First-principles data

rutile RuO2 / GGA-PBE / DOS near EF (about ±0.2 eV): 0.552 states/eV per atom
LiPd [P-6m2] / r²SCAN / DOS near EF (about ±0.2 eV): 0.294 states/eV per atom / average band velocity magnitude at EF: 7.954 10⁵ m/s
dhcp K (10-10) surface, 8.2 Å film / GGA-PBEsol / DOS near EF (about ±0.2 eV): 0.916 states/eV per atom
InAl3As4 [I4/mmm], (100) surface, 8.1 Å film / GGA-PBEsol / DOS near EF (about ±0.2 eV): 0.536 states/eV per atom
CoPd (100) surface [Pmmn], 7.9 Å film / GGA-PBEsol / DOS near EF (about ±0.2 eV): 1.097 states/eV per atom / spin polarization near the Fermi level: -73.97 % / maximum site-projected spin moment: 2.045 μ_B
ScN, (110) film, about 10 Å thick, with Ta for the outermost Sc / revPBE / DOS near EF (about ±0.2 eV): 0.473 states/eV per atom
Ta3Ge4Si2 [C2] / GGA-PBEsol (remark: doubtful) / DOS near EF (about ±0.2 eV): 0.365 states/eV per atom
Fe2Co3 (001) surface [I4/mmm], 21.3 Å film / PW91 / DOS near EF (about ±0.2 eV): 0.665 states/eV per atom / spin polarization near the Fermi level: -57.92 % / maximum site-projected spin moment: 2.790 μ_B
In [I4/mmm] / WC / DOS near EF (about ±0.2 eV): 0.430 states/eV per atom / average band velocity magnitude at EF: 15.23 10⁵ m/s
ordered Sn0.5Ge0.5 [R-3m] / AM05 (remark: doubtful) / DOS near EF (about ±0.2 eV): 0.047 states/eV per atom
PtPdS4 [P2/m] / rev-vdW-DF2 / DOS near EF (about ±0.2 eV): 0.222 states/eV per atom
Ta2RuCo (110) surface [P4/mmm], 6.4 Å film / r²SCAN (remark: not the ground state) / DOS near EF (about ±0.2 eV): 0.631 states/eV per atom / spin polarization near the Fermi level: -0.09 % / maximum site-projected spin moment: 1.652 μ_B
MoIrCuAl6 [I4mm] / r²SCAN / DOS near EF (about ±0.2 eV): 0.384 states/eV per atom
Ni (001) surface [Fm-3m], 3.5 Å film / GGA-PBEsol / DOS near EF (about ±0.2 eV): 1.805 states/eV per atom / spin polarization near the Fermi level: -79.18 % / maximum site-projected spin moment: 0.765 μ_B
ordered Hf0.5Ti0.5Si (010) surface [Pmc21], 5.1 Å film / GGA-PBEsol / DOS near EF (about ±0.2 eV): 1.083 states/eV per atom
AuGa [Pnma], (001) surface, 12.7 Å film / GGA-PBEsol / DOS near EF (about ±0.2 eV): 0.342 states/eV per atom
PtSi4 (101) surface [P4/nbm], 5.4 Å film / GGA-PBEsol (remark: doubtful) / DOS near EF (about ±0.2 eV): 0.366 states/eV per atom
NiAl3 [P21/m], (010) surface, 8.6 Å film / r²SCAN (remark: doubtful) / DOS near EF (about ±0.2 eV): 0.327 states/eV per atom
L12 LaPd3 (111) surface, 9.6 Å film / r²SCAN / DOS near EF (about ±0.2 eV): 0.299 states/eV per atom
rhombohedral Sb (0001) surface, 7.4 Å film / LDA (VWN) (remark: doubtful) / DOS near EF (about ±0.2 eV): 0.087 states/eV per atom
CuO (101) surface [P42/mmc], 7.7 Å film / PBE+D3(BJ) / DOS near EF (about ±0.2 eV): 0.720 states/eV per atom
TiSSe [P3m1], sheet, 3 layers / PBE+D3(BJ) / DOS near EF (about ±0.2 eV): 0.237 states/eV per atom
InSb [P4/nmm] / WC / DOS near EF (about ±0.2 eV): 0.267 states/eV per atom / average band velocity magnitude at EF: 6.360 10⁵ m/s
L12 HfAl3 (111) surface [Pm-3m], 7.0 Å film / GGA-PBEsol / DOS near EF (about ±0.2 eV): 0.468 states/eV per atom